1. TiAl3(101)/SnO2(100) interface, lattice match 2: r²SCAN+rVV10 (remark: this method failed a lab check: work of separation) work of interfacial separation 3.51 J/m²
2. CoSi2(111)/TiS2(0001) interface: r²SCAN+rVV10 minimum interfacial distance 2.29 Å, interface dipole (ID) -0.791 eV
3. Ca3WO6(001) with an Ag(100) overlayer: r²SCAN+rVV10 with HSE06 band edges (remark: this method failed a lab check: a barrier's change between two metals on one substrate) Schottky barrier height for electrons 1.25 eV, Schottky barrier height for holes 3.37 eV
4. tetragonal ordered Mn3Ge0.5Si0.5 [P4/mmm]: r²SCAN volume 12.4 Å³/atom
5. LaScO3(001) (orthorhombic perovskite type)–Ti(0001) interface: r²SCAN+rVV10 interfacial spacing d 1.25 Å
6. P63/mmc InGaO3(11-20) on Ima2 Sr2In2O5(100): r²SCAN+rVV10 with HSE06 band edges valence band offset ΔEv (positive if lower in Sr2In2O5) -2.19 eV, conduction band offset ΔEc (positive if lower in Sr2In2O5) -1.20 eV
7. AlSb–In0.5Ga0.5P0.5Sb0.5 heterointerface, (001) orientation, at the in-plane lattice constant of In0.5Ga0.5P0.5Sb0.5: HSE06 with spin–orbit coupling conduction band offset ΔEc (positive if lower in AlSb) -0.475 eV, valence band offset ΔEv (positive if lower in In0.5Ga0.5P0.5Sb0.5) 0.0732 eV, calculated bandgap of AlSb 1.26 eV, calculated bandgap of In0.5Ga0.5P0.5Sb0.5 0.856 eV
8. tetragonal In4MgSc3 [I4/mmm]: r²SCAN (remark: the magnetic order is undecided) net magnetic moment μ 0.12 Bohr magnetons per atom
9. SrBi2O4(100) on BeO(10-10), lattice match 2: r²SCAN+rVV10 with HSE06 band edges valence band offset ΔEv (positive if lower in BeO) 1.62 eV, conduction band offset ΔEc (positive if lower in BeO) -4.44 eV
10. Na2S5(011) with a VRh3(110) overlayer: r²SCAN+rVV10 with HSE06 band edges (remark: this method failed a lab check: a barrier's change between two metals on one substrate) Schottky barrier height for electrons 1.12 eV, Schottky barrier height for holes 1.66 eV
11. vertical Bi2Te3/BiOBr heterostructure of monolayers: HSE06 with r²SCAN's spin-orbit shift calculated bandgap of BiOBr 3.08 eV
12. NbSb2(20-1)/Ti2N(110) interface: r²SCAN+rVV10 work of interfacial separation 3.22 J/m², minimum interfacial distance 2.60 Å, ΔΦ (NbSb2 relative to Ti2N) 1.38 eV
13. Xe(111)/ZrSe2(0001) interface: r²SCAN+rVV10 work of interfacial separation 0.151 J/m², minimum interfacial distance 3.91 Å, interface dipole (ID) -0.0898 eV
14. CaCrO4(100)/YVO4(100) interface: r²SCAN+rVV10 work of interfacial separation 1.25 J/m², minimum interfacial distance 2.31 Å, interface dipole (ID) -0.459 eV
15. Ni3W on amorphous Al2O3: r²SCAN (remark: a learned potential made the glass; this method failed a lab check: effective work function on HfO₂) EWF 4.39 eV
16. CaNb2O6(110) with a Ni3Sn4(100) overlayer: r²SCAN+rVV10 with HSE06 band edges (remark: this method failed a lab check: a barrier's change between two metals on one substrate) Schottky barrier height for electrons 1.22 eV, Schottky barrier height for holes 4.07 eV